With r²SCAN, we obtain for TaWO5I in Cm a mass density of 7.05 g/cm³, an E_compound − E_competing phases of 103 meV/atom and an E_coh of 6.15 eV/atom.
With r²SCAN, we obtain for monoclinic AgBiO2 in C2/c a mass density of 7.58 g/cm³, an E_compound − E_competing phases of 66 meV/atom and an E_coh of 3.51 eV/atom.